Formula  Symmetry  System  Theory  Remark  Result
Fe4 cluster on Co(0001)  -  lowest form found, unreacted with the surface  r²SCAN+rVV10  this method missed its lab check  E_b/n relative to isolated adatoms (positive = attractive) 0.24 eV; adatom detachment energy (one atom, final state an isolated adatom) 0.33 eV; formation energy per atom relative to the bulk metal 0.56 eV; binding energy per atom relative to free atoms (positive = bound) 4.33 eV; dissociation energy into adsorbed 2-atom and 2-atom clusters 0.68 eV
homogeneous gas-phase protolytic reaction between Ti(CH3O)Br3 and CH3OH producing Ti(CH3O)2Br2 and HBr  -  -  ωB97X-D3(BJ)  -  d(Ti–O) of the new bond in the first product 1.74 Å; first-product Mayer bond order for the newly created Ti–O bond 1.12; Hirshfeld stockholder charge on the first product's titanium atom 0.49 e; d(H–Br) of the new bond in the second product 1.42 Å; Mayer bond order of the new H-Br bond in the second product 0.99
Ge(111), each top Ge atom capped by one H, after adsorption of 2.4 HCl nm⁻²  -  reaction HCl(g) → HCl(surface, split or whole), 1.25 nm² cell  RPBE//r²SCAN+rVV10  r2SCAN+rVV10 missed its lab check on metals; a rebuilt layer, which a real surface needn't reach  average reaction energy from zero to this coverage 0.10 eV; mean ΔE_rxn from 1.6 nm⁻² up to this coverage 0.12 eV
Ca,Mo-codoped polar orthorhombic ZrO2 (Pca2₁) with 6.25% Ca and 6.25% Mo on the cation sites  -  stress-free, one quasi-random Zr28Ca2Mo2O64 cell, uniform polarization reversal with the polar and spacer layers swapping roles  DFT-r2SCAN  the same calculation in r2SCAN+rVV10 missed its lab check; real films switch at far lower fields  intrinsic coercive field for forward switching, from the steepest slope of the energy path 6.6 MV/cm; theoretical intrinsic coercivity from the steepest slope of the polarization-reversal path, backward 6.3 MV/cm
the reaction H2O* + O* → 2 OH* on Al/Cu-terminated θ-CuAl2(101)  -  -  optB88-vdW//rev-vdW-DF2  not checked against measurements  reaction energy E_rxn, non-interacting separate adsorbates -0.12 eV
hafnium monocarbide  #225  indium diffusion via vacancies, on C's site, paired with a vacancy of C  DFT-r2SCAN  -  magnetic moment of In in the lowest-energy state 0 μB; relaxation volume in the lowest-energy state 18.9 Å3; shortest In-Hf distance in the lowest-energy state 2.59 Å; shortest In-C distance in the lowest-energy state 3.28 Å
Co2Si  Pnma  randomly placed Si atoms on Co sites, 3.1 per 100 lattice sites, or 5% of the Co sites, begun with parallel moments, atoms at rest, averaged over directions  LDA + Kubo-Greenwood on PBEsol geometries  may be somewhat high, as the method gives the perfect crystal a resistivity too; unreliable and perhaps mostly an artifact, as the method gives even the perfect crystal a sizable resistivity; the host has few or slow carriers, so it may be off severalfold; any ferromagnetism of this host is weak, and may not be real  ρ_0↑ (↑ = spin parallel to the starting moments) 220 micro-ohm cm; residual resistivity ρ_↓ of the spin channel antiparallel to the initial magnetic moments 300 micro-ohm cm
amorphous Ga-Zn oxide (Ga:Zn = 1:5)  -  O atom (bonded to 1 Ga and 3 Zn; 3.58 Å from the defect) at an O vacancy (charge +2; the missing O was bonded to 1 Ga and 3 Zn; nearest metals Zn at 2.0 Å, Zn at 2.4 Å, Zn at 2.6 Å, Ga at 2.6 Å and Zn at 3.0 Å)  DFT-r2SCAN  not checked against measurements; a learned potential made the glass; without the cell's charged background, about 0.2 eV higher per unit of positive charge; with the core hole its sign may differ  initial-state ΔBE(O 1s) vs. the O mean in the defect-free film 0.56 eV; O 1s BE shift (initial state only, same atom, defective minus pristine) 0.44 eV